{"formula": "BaAgF5 (barium silver fluoride)", "sg": "P-1, No. 2", "case": "neutral fluorine-site vacancy (VF) (site 3 of 5), simulation box of 28 atoms", "xc": "rMS-RPBEl", "net spin moment of the cell [μB]": 1}